Simulation summary

Compound	Space group	Case	Theory	Result
ordered InTe$_{0.5}$Se$_{2.5}$	P-3m1	-	r²SCAN+rVV10	mass density 5.90 g cm⁻³; cohesive energy (E$_{coh}$) 3.07 eV per atom; electronic DOS g(E$_F$) 0.092 per eV per atom
cobalt mononitride (CoN)	F-43m	-	DFT-r2SCAN	mass density 6.30 g cm⁻³; cohesive energy (E$_{coh}$) 4.65 eV per atom; electronic DOS g(E$_F$) 0.471 per eV per atom
KSr3AlTiRu2O12	Fd-3m	-	DFT-r2SCAN	mass density 5.50 g cm⁻³; formation energy ΔE$_{cp}$ relative to the most competing phases 6 meV atom⁻¹; cohesive energy (E$_{coh}$) 5.58 eV per atom
Cu$_2$MgO$_4$	P2/c	non-spin-polarized	DFT-r2SCAN	mass density 4.70 g cm⁻³; cohesive energy (E$_{coh}$) 4.20 eV per atom
GeSbSe$_4$	P-1	-	r²SCAN+rVV10	mass density 4.85 g cm⁻³; formation energy ΔE$_{cp}$ relative to the most competing phases 56 meV atom⁻¹; cohesive energy (E$_{coh}$) 3.16 eV per atom
RaRhCuH$_6$	P6$_3$/m	-	DFT-r2SCAN	mass density 6.41 g cm⁻³
MnFeGe	P-3m1	-	DFT-r2SCAN	mass density 7.73 g cm⁻³; cohesive energy (E$_{coh}$) 3.98 eV per atom; electronic DOS g(E$_F$) 0.565 per eV per atom
Ti$_2$AuZnSb$_3$	P4$_2$/mmc	-	r²SCAN+rVV10	mass density 8.35 g cm⁻³; formation energy ΔE$_{cp}$ relative to the most competing phases 179 meV atom⁻¹; cohesive energy (E$_{coh}$) 3.63 eV per atom; electronic DOS g(E$_F$) 0.61 per eV per atom